Calculated properties

## RuCuAl₄ in R-3m, neutral V_{Al} (4-fold site), 24-atom cell, from the pure elements
rev-vdW-DF2 results
remark: doubtful: it includes the strain energy of another functional's geometry
formation energy: 2.46 eV

## CoI₂ in P-3m1, 2D sheet, 1 layer
LDA results
remark: doubtful: it includes the strain energy of another functional's geometry
formation energy: -0.27 eV/atom

## SnGe₃ in R3m
GGA-PBE results
density of states within about 0.4 eV of the Fermi level: 0.077 states/eV per atom

## PdCoPt₃Ni₃ in P-4m2, Cu_{Pt} (next to 4 Ni, 4 Pd and 4 Pt), 16.7% Cu
PW91 results
density of states within about 0.4 eV of the Fermi level: 1.217 states/eV per atom
spin polarisation near the Fermi level: -50.11 %
net spin moment of the cell: 9.774 μB
largest spin moment on one atom: 1.888 μB

## In₃Al₃P₂Sb₄ in P3m1, Se_{P} (next to 4 In), 1 in 6
PBEsol+D3(BJ) results
remark: doubtful: it includes the strain energy of another functional's geometry
substitution energy: 0.07 eV

## W2SSe3 in Pmc21
PBE+D3(BJ) results
hole mass (harmonic mean over directions): 0.790 m_e

## In₂Ga in Fmmm
PW91 results
density of states within about 0.2 eV of the Fermi level: 0.379 states/eV per atom
mean Fermi velocity: 12.32 10⁵ m/s

## CdZnSe₂(11-20) slab in P3m1, 4.1 Å film
MACE-MPA-0 (machine-learned potential) results
surface energy: 0.19 J/m2

## Ti₂PtNiSi₂ in Pmn2₁
LDA results
theoretical band gap: 0.00 eV

## PdNiSi₂(110) slab in P2₁/m, 8.6 Å film
SevenNet-0 (machine-learned potential) results
surface energy: 1.12 J/m2

## α-TiCl₃ in R-3, 2D sheet, 1 layer
rev-vdW-DF2 results
formation energy: -1.73 eV/atom

## ilmenite-type MgTiO₃(0001) slab, 13.9 Å film
rigid-ion Morse (force field) results
surface energy: 1.09 J/m2

## D1a WNi₄(110) slab, 4.0 Å film
GGA-PBEsol results
mean distance to the nearest neighbour: 2.440 Å
distance between the film's outermost nuclei: 3.060 Å
shortest distance between two atoms: 2.437 Å

## Cd₃SeS₂(100) slab in Imm2, 4.2 Å film
r2SCAN+D3(BJ) results
electron affinity: 3.72 eV

## HfTiN₂ in Pmmn
PET-OMAD-S (machine-learned potential) results
volume: 10.4 Å³/atom

## ThBiSe(100) slab in P4/nmm, 10.8 Å film
GGA-PBEsol results
surface energy: 0.63 J/m2

## Al₃In in Pm-3m
GGA-PBE results
bulk modulus: 59 GPa

## GaAl₂As₃ in P3m1
GGA-PBEsol results
lattice constant a: 4.022 Å
lattice constant c: 9.844 Å
density: 4.195 g/cm³
mean distance to the nearest neighbour: 2.461 Å
shortest distance between two atoms: 2.459 Å

## Pd6GeSi2 in P31m
GGA-PBEsol results
lattice constant a: 6.527 Å
lattice constant c: 3.467 Å

## Ni(001) slab, 21.1 Å film
LDA results
remark: doubtful
density of states at the Fermi level: 1.873 states/eV per atom

## TiNbC₂(110) slab in P4/mmm, 6.6 Å film
GGA-PBE results
work function: 3.75 eV

## W₆Cr₇(10-11) slab in R-3m, 4.1 Å film
GGA-PBE results
remark: doubtful
theoretical band gap: 0.00 eV

## MnFeNi(11-20) slab in P3m1, 6.1 Å film
GGA-PBE results
remark: doubtful: it includes the strain energy of another functional's geometry
surface energy: 2.87 J/m2

## WSeTe in P63mc
HSEsol results
theoretical band gap: 1.08 eV